At the SevenNet-0 (machine-learned potential) level, a neutral Na antisite on the As site (Na(As)) in Na3As (space group P63/mmc) (24-atom cell, Na-rich) shows a formation energy E_f of 1.07 eV. At the r²SCAN+rVV10 level, a neutral N vacancy (V(N)) (next to 4 Hf and 2 Zr) in ordered Hf0.5Zr0.5N (space group P4/mmm) (under +1% of biaxial strain in the (001) plane, 32-atom cell, from the pure elements) shows a formation energy E_f of 3.55 eV.